First-principles data

Within DFT (PBEsol), B4C4ScSr (P4/m) (uniaxial strain ∥ [110]: -3%, transverse dimensions constant) is found to have a mean NN distance of 1.726 Å, a shortest Sc–X distance (X in the first shell) of 2.611 Å and a maximum first-shell bond length around scandium of 2.729 Å. CdPbSSe (Pmm2) (constrained to the PbMgSSe lattice) was studied in DFT (PBE), where its mean NN distance equals 2.723 Å and its ⟨d_NN⟩ (Cd site, 2-fold coordination) equals 2.577 Å. Within DFT (PBEsol), a freestanding sheet of tin monosulfide (SnS) (ε_xx = +3.2%, other strain components zero, x ∥ shortest lattice vector) is found to have a mean NN distance of 2.551 Å, a thickness t measured between outermost atomic centres of 2.765 Å, a shortest S–X distance (X in the first shell) of 2.551 Å and a maximum first-shell bond length around sulfur of 2.789 Å. Within PBE+D3(BJ), NaSbCl2I2 (P3m1) (on the lattice of AgSbCl2I2) is found to have a mean NN distance of 2.879 Å and a ⟨d_NN⟩ (Na site, 6-fold coordination) of 2.992 Å. CdS3Zn2 (P3m1) (constrained to the MgZn2S3 lattice) was studied in DFT (PBEsol), where its mean NN distance equals 2.322 Å and its ⟨d_NN⟩ (Cd site, 4-fold coordination) equals 2.457 Å. Ga2Al5BN8 (P3m1) (on the lattice of In2Al5BN8) was studied in DFT (PBE), where its mean NN distance equals 1.900 Å and its ⟨d_NN⟩ (Ga site, 4-fold coordination) equals 1.999 Å. A freestanding sheet of sodium hexachloroniobate (NaNbCl6) (under an in-plane biaxial strain of +1.5%) was studied in DFT (PBEsol), where its mean NN distance equals 2.408 Å. rhombohedral Ba2BiO6Ta (uniaxial strain ∥ [0001]: +2%, transverse dimensions constant) was studied in DFT (PBEsol), where its mean NN distance equals 2.184 Å, its shortest O–X distance (X in the first shell) equals 2.003 Å and its maximum first-shell bond length around oxygen equals 2.003 Å. Within DFT (PBEsol), Co4Fe7Ni3 (Pm) (under +1.5% shear between [001] and [010]) is found to have a mean NN distance of 2.450 Å, a shortest Ni–X distance (X in the first shell) of 2.452 Å and a maximum first-shell bond length around nickel of 2.513 Å. AlFe2V (Fm-3m) (+2% biaxial strain in (110), no Poisson relaxation) was studied in DFT (PBE), where its mean NN distance equals 2.491 Å, its shortest Fe–X distance (X in the first shell) equals 2.490 Å and its maximum first-shell bond length around iron equals 2.529 Å. Within DFT (PBEsol), ordered Ta0.5Nb0.5Mo (Pmmm) (under +4.5% shear between [010] and [001]) is found to have a mean NN distance of 2.743 Å, a shortest Nb–X distance (X in the first shell) of 2.743 Å and a maximum first-shell bond length around niobium of 2.792 Å. InNb2O8Sc (P2) (under +4.5% shear between [001] and [010]) was studied in DFT (PBEsol), where its mean NN distance equals 1.943 Å, its shortest Sc–X distance (X in the first shell) equals 2.046 Å and its maximum first-shell bond length around scandium equals 2.255 Å. t-tellurium (uniaxial strain ∥ [1-100]: +1%, transverse dimensions constant) was studied in PBE+D3(BJ) (remark: doubtful), where its mean NN distance equals 2.911 Å, its shortest Te–X distance (X in the first shell) equals 2.910 Å and its maximum first-shell bond length around tellurium equals 2.913 Å. Rb2CaSnBr6 (P4/mmm) (on the lattice of Rb2PbSnBr6) was studied in DFT (PBE), where its mean NN distance equals 3.187 Å and its ⟨d_NN⟩ (Ca site, 6-fold coordination) equals 2.951 Å. Within rev-vdW-DF2, BN (Fmm2) (-3.6% biaxial strain in the (010) plane, other dimensions held) is found to have a mean NN distance of 1.397 Å, a shortest N–X distance (X in the first shell) of 1.397 Å and a maximum first-shell bond length around nitrogen of 1.397 Å. Within DFT (PBE), IrMo6Pt (Pm-3) (under +2.25% shear between [110] and [001]) is found to have a mean NN distance of 2.562 Å, a shortest Ir–X distance (X in the first shell) of 2.779 Å and a maximum first-shell bond length around iridium of 2.807 Å. V4NbC5 (I4/mmm) (on the lattice of Ta4NbC5) was studied in DFT (PBE), where its mean NN distance equals 2.135 Å and its ⟨d_NN⟩ (V site, 6-fold coordination) equals 2.230 Å. GaAlO3 (Pm-3m) (on the lattice of ScAlO3) was studied in DFT-LDA, where its mean NN distance equals 1.938 Å and its ⟨d_NN⟩ (Ga site, 12-fold coordination) equals 2.531 Å. ordered ZnS0.5Se0.5 (P3m1) (+1% biaxial strain in (0001), no Poisson relaxation) was studied in DFT (PBE), where its mean NN distance equals 2.404 Å, its shortest Se–X distance (X in the first shell) equals 2.466 Å and its maximum first-shell bond length around selenium equals 2.498 Å. Cu3Pt (Imm2) (constrained to the Ru3Pt lattice) was studied in DFT (PBEsol), where its mean NN distance equals 2.661 Å and its ⟨d_NN⟩ (Cu site, 12-fold coordination) equals 2.688 Å. Within DFT (PBEsol), a freestanding sheet of AsSc3SeTe5 is found to have a mean NN distance of 2.750 Å, a thickness t measured between outermost atomic centres of 7.278 Å, an a-axis length of 3.851 Å, a cell parameter along the b axis of 13.50 Å and a ⟨d_NN⟩ (As site, 7-fold coordination) of 3.040 Å. ordered Zn0.5Hg0.5Se0.5Te0.5 (Pmm2) (+1% biaxial strain in (100), no Poisson relaxation) was studied in DFT (PBE), where its mean NN distance equals 2.638 Å, its shortest Se–X distance (X in the first shell) equals 2.556 Å and its maximum first-shell bond length around selenium equals 2.747 Å. Within DFT (PBEsol), ZrCoSi4 (Amm2) (on the lattice of ZrPtSi4) is found to have a mean NN distance of 2.518 Å and a ⟨d_NN⟩ (Co site, 10-fold coordination) of 2.580 Å. Within DFT-LDA, Mn2NiPt (Pmmm) (+1.5% biaxial strain in (001), no Poisson relaxation) (remark: doubtful) is found to have a mean NN distance of 2.271 Å, a shortest Pt–X distance (X in the first shell) of 2.487 Å and a maximum first-shell bond length around platinum of 2.668 Å.